Simulation summary

At the DFT (r2SCAN) level, N₂ as a molecular interstitial in an amorphous oxide with cation composition Ga:Zn = 5:1 (charge 0, as an N2 molecule, with N bonded to no metal, and N bonded to no metal) (remark: a learned potential made the glass) shows an internuclear separation of the bonded N–N pair of 1.094 Å, an ω_max of the defect (harmonic, host fixed) of 2393 cm^-1 and an average net Bader charge on that N of -0.03 e.
At the DFT (r2SCAN) level, an interstitial N2 molecule in amorphous In-Ga-Zn oxide (In:Ga:Zn = 1:1:2) (charge 0, as an N2 molecule, with N bonded to no metal, and N bonded to Zn at 2.31 Å) (remark: a learned potential made the glass) shows an internuclear separation of the bonded N–N pair of 1.094 Å, an ω_max of the defect (harmonic, host fixed) of 2388 cm^-1 and an average net Bader charge on that N of -0.03 e.
According to DFT (r2SCAN), an interstitial N2 molecule in amorphous In-Ga oxide (In:Ga = 1:1) (charge 0, as an N2 molecule, with N bonded to no metal, and N bonded to no metal) (remark: a learned potential made the glass) has an internuclear separation of the bonded N–N pair of 1.096 Å, an ω_max of the defect (harmonic, host fixed) of 2358 cm^-1 and an average net Bader charge on that N of -0.07 e.
According to DFT (r2SCAN), an interstitial N₂ molecule in amorphous In-Ga-Zn oxide (In:Ga:Zn = 3:1:2) (charge 0, as an N2 molecule, with N bonded to no metal, and N bonded to In at 2.47 Å) (remark: a learned potential made the glass) has an internuclear separation of the bonded N–N pair of 1.099 Å, an ω_max of the defect (harmonic, host fixed) of 2312 cm^-1 and an average net Bader charge on that N of -0.10 e.
At the DFT (r2SCAN) level, an interstitial N₂ molecule in amorphous In-Ga-Zn oxide (In:Ga:Zn = 1:1:4) (charge 0, as an N2 molecule, with N bonded to Zn at 2.34 Å, and N bonded to no metal) (remark: a learned potential made the glass) shows an internuclear separation of the bonded N–N pair of 1.095 Å, an ω_max of the defect (harmonic, host fixed) of 2375 cm^-1 and an average net Bader charge on that N of -0.04 e.
At the DFT (r2SCAN) level, an interstitial N2 molecule in amorphous In-Ga-Zn oxide (In:Ga:Zn = 1:4:1) (charge 0, as an N2 molecule, with N bonded to no metal, and N bonded to no metal) (remark: a learned potential made the glass) shows an internuclear separation of the bonded N–N pair of 1.092 Å, an ω_max of the defect (harmonic, host fixed) of 2402 cm^-1 and an average net Bader charge on that N of -0.05 e.
According to DFT (r2SCAN), an interstitial N₂ molecule in amorphous In-Ga-Zn oxide (In:Ga:Zn = 5:1:6) (charge 0, as an N2 molecule, with N bonded to no metal, and N bonded to Zn at 2.46 Å) (remark: a learned potential made the glass) has an internuclear separation of the bonded N–N pair of 1.096 Å, an ω_max of the defect (harmonic, host fixed) of 2355 cm^-1 and an average net Bader charge on that N of -0.06 e.
At the DFT (r2SCAN) level, an interstitial N₂ molecule in amorphous In-Ga-Zn oxide (In:Ga:Zn = 2:1:2) (charge 0, as an N2 molecule, with N bonded to In at 2.48 Å, and N bonded to Zn at 2.38 Å) (remark: a learned potential made the glass) shows an internuclear separation of the bonded N–N pair of 1.093 Å, an ω_max of the defect (harmonic, host fixed) of 2394 cm^-1 and an average net Bader charge on that N of -0.04 e.
According to DFT (r2SCAN), interstitial molecular N₂ in low-density amorphous InGaZnO₄ (ρ = 4.75 g/cm³) (charge 0, as an N2 molecule, with N bonded to no metal, and N bonded to Zn at 2.30 Å) (remark: a learned potential made the glass) has an internuclear separation of the bonded N–N pair of 1.092 Å, an ω_max of the defect (harmonic, host fixed) of 2431 cm^-1 and an average net Bader charge on that N of 0.01 e.
At the DFT (r2SCAN) level, N₂ as a molecular interstitial in an amorphous oxide with cation composition In:Ga = 1:5 (charge 0, as an N2 molecule, with N bonded to no metal, and N bonded to no metal) (remark: a learned potential made the glass) shows an internuclear separation of the bonded N–N pair of 1.094 Å, an ω_max of the defect (harmonic, host fixed) of 2396 cm^-1 and an average net Bader charge on that N of -0.03 e.
According to DFT (r2SCAN), an interstitial N₂ molecule in amorphous In-Ga-Zn oxide (In:Ga:Zn = 2:1:3) (charge 0, as an N2 molecule, with N bonded to no metal, and N bonded to Zn at 2.48 Å) (remark: a learned potential made the glass) has an internuclear separation of the bonded N–N pair of 1.102 Å, an ω_max of the defect (harmonic, host fixed) of 2296 cm^-1 and an average net Bader charge on that N of -0.08 e.
At the DFT (r2SCAN) level, an interstitial N2 molecule in amorphous Ga-Zn oxide (Ga:Zn = 2:1) (charge 0, as an N2 molecule, with N bonded to no metal, and N bonded to no metal) (remark: a learned potential made the glass) shows an internuclear separation of the bonded N–N pair of 1.093 Å, an ω_max of the defect (harmonic, host fixed) of 2412 cm^-1 and an average net Bader charge on that N of -0.03 e.
According to DFT (r2SCAN), an interstitial N₂ molecule in amorphous In-Ga-Zn oxide (In:Ga:Zn = 3:2:1) (charge 0, as an N2 molecule, with N bonded to Zn at 2.43 Å, and N bonded to no metal) (remark: a learned potential made the glass) has an internuclear separation of the bonded N–N pair of 1.095 Å, an ω_max of the defect (harmonic, host fixed) of 2367 cm^-1 and an average net Bader charge on that N of -0.05 e.
According to DFT (r2SCAN), an interstitial N2 molecule in amorphous In-Ga-Zn oxide (In:Ga:Zn = 3:1:1) (charge 0, as an N2 molecule, with N bonded to no metal, and N bonded to no metal) (remark: a learned potential made the glass) has an internuclear separation of the bonded N–N pair of 1.094 Å, an ω_max of the defect (harmonic, host fixed) of 2375 cm^-1 and an average net Bader charge on that N of -0.06 e.
At the DFT (r2SCAN) level, an interstitial N₂ molecule in amorphous In-Ga-Zn oxide (In:Ga:Zn = 4:1:1) (charge 0, as an N2 molecule, with N bonded to In at 2.43 Å, and N bonded to no metal) (remark: a learned potential made the glass) shows an internuclear separation of the bonded N–N pair of 1.094 Å, an ω_max of the defect (harmonic, host fixed) of 2369 cm^-1 and an average net Bader charge on that N of -0.06 e.
According to DFT (r2SCAN), N₂ as a molecular interstitial in an amorphous oxide with cation composition In:Zn = 5:1 (charge 0, as an N2 molecule, with N bonded to In at 2.53 Å, and N bonded to no metal) (remark: a learned potential made the glass) has an internuclear separation of the bonded N–N pair of 1.099 Å, an ω_max of the defect (harmonic, host fixed) of 2328 cm^-1 and an average net Bader charge on that N of -0.05 e.
According to DFT (r2SCAN), an interstitial N₂ molecule in amorphous In-Ga-Zn oxide (In:Ga:Zn = 1:2:1) (charge 0, as an N2 molecule, with N bonded to no metal, and N bonded to no metal) (remark: a learned potential made the glass) has an internuclear separation of the bonded N–N pair of 1.094 Å, an ω_max of the defect (harmonic, host fixed) of 2392 cm^-1 and an average net Bader charge on that N of -0.04 e.